Q: What does r²SCAN give for orthorhombic LuReSi (space group Pnma, no. 62)?
A: The share of sunlight that a flat surface absorbs is 48 %, the plasmonic quality −ε1/ε2 at 633 nm is 0.00, the reflectance at 633 nm is 50 % and the transmittance of daylight through a film 10 nm thick is 21 %.